Simulation summary

GGA-PBEsol predicts that VNbO$_{4}$ (P2$_{1}$, monoclinic) (+3% strain applied along the [100] axis) has a first-shell Nb bond distance (max.) of 2.001 angstrom and an average transverse strain of -1.101 %.
GGA-PBE predicts that Nb$_{2}$O$_{5}$ (Cmmm, orthorhombic) (-1.2% strain applied along the [100] axis) has a first-shell Nb bond distance (max.) of 2.267 angstrom and an average transverse strain of 0.386 %.